Computed values

HfZrO4 (space group Pc), N on O's site next to Si on Hf's site, polar orthorhombic phase, Hf and Zr in alternate (001) planes, charge 0, spin 1/2, on the O site with 2 Hf and 1 Zr at a mean 2.11 Å, about C1 symmetry, nucleus: Zr with 6 O at 2.11 to 2.31 Å and 1 N at 2.32 Å, 2.32 Å from the atom with the most spin by r2SCAN on HSE06 geometries (remark: this charge is never the stable one; the isotropic part lacks core polarization; in a test radical the isotropic part was over 25% off the all-electron value) → ⁹¹Zr anisotropic hyperfine coupling constant b (A∥ = a + 2b) 0.51 MHz